Calculated properties

compound; symmetry; system; theory; remark; result
monoclinic Y2Mg7S10; #8; -; HSE; -; magnetic moment per atom 0.00 μB/atom
monoclinic CsAlTe2; #5; non-spin-polarized; GGA-PBE; -; average volume per atom 41.4 Å3/atom
orthorhombic Rb2Ba2Bi4O11; #25; -; r²SCAN; -; average volume per atom 16.9 Å3/atom
triclinic NiCr2S2Cl4; #2; -; r2SCAN+rVV10; the magnetic order is undecided; "maximum local magnetic moment 2.72 μ_B; spontaneous magnetization 0.26 T; min(E_non-FM) − EFM -42.5 meV per magnetic atom"
rhombohedral CoGeF6; #148; -; r²SCAN; -; E_f -2.52 eV per atom
rhombohedral ordered Ba0.8Ca0.2O; #166; -; r2SCAN+rVV10; -; magnetic moment per atom 0.00 μB/atom
trigonal Li4Mg4Sn3; #164; -; r²SCAN; -; E_f -0.33 eV per atom
cubic LiSr2ReH6; #225; -; GGA-PBE; -; magnetic moment per atom 0.00 μB/atom
MnGe; P63/mmc; -; r²SCAN; -; "density ρ 6.51 g/cm3; decomposition energy ΔEd (compound minus competing phases) 30 meV/atom; cohesive energy Ec 3.68 eV per atom; total DOS at the Fermi energy 0.27 per eV per atom"
tetragonal MnAl2Te4; #82; -; HSE; -; "redshift of the HSE06 gap Eg upon FM alignment of the moments 0.42 eV; HSE06 energy gap of the FM spin configuration 2.12 eV"
NaFe2Pt3; P6/mmm; -; r²SCAN; -; "density ρ 11.59 g/cm3; decomposition energy ΔEd (compound minus competing phases) 141 meV/atom; cohesive energy Ec 4.78 eV per atom; total DOS at the Fermi energy 0.61 per eV per atom"
orthorhombic MgVO3; #63; -; r2SCAN+U; -; "density ρ 2.95 g/cm3; decomposition energy ΔEd (compound minus competing phases) -1 meV/atom"